DFT (PBEsol) run on ordered W0.6Mo0.4 (space group No. 69), -1% biaxial strain in the (001) plane finished: longest distance from W to its first shell of neighbours = 2.742 Å, strain normal to the (001) plane = 0.844 %
DFT (PBEsol) run on MoW6 (space group No. 69), -0.75% uniaxial strain along [010] finished: longest distance from W to its first shell of neighbours = 2.741 Å, mean transverse strain = 0.214 %